- (100) surface of Si₀.₅Ge₀.₅ with each dimer capped by OH at silicon and H at germanium, the groups alternating sides along the row, Al atom (bonded to 3 Cl, and to O of the surface) of intact adsorbed AlCl3, θ = 0.82 nm⁻²: r2SCAN+rVV10 (remark: one random arrangement of the alloy) shortest bond length Al-Cl 2.09 Å, longest bond length Al-Cl 2.13 Å, bond length Al-O (to the surface) 1.85 Å, height above the adsorbate-free surface's top heavy atom 1.4 Å
- fluorinated wurtzite ZnO(10-10), with 11.9 F per nm², Al atom (in AlCl2; bonded to 2 Cl, and to F and O of the surface) of reacted AlCl3 (split into AlCl2 (on F and O) and Cl (on Zn)), coverage 0.75 per nm²: r2SCAN+rVV10 (remark: the surface is metastable, as it has a lower form; other products may be lower) shortest bond length Al-Cl 2.08 Å, longest bond length Al-Cl 2.16 Å, bond length Al-F (to the surface) 1.75 Å, bond length Al-O (to the surface) 1.78 Å, height above the adsorbate-free surface's top heavy atom 0.1 Å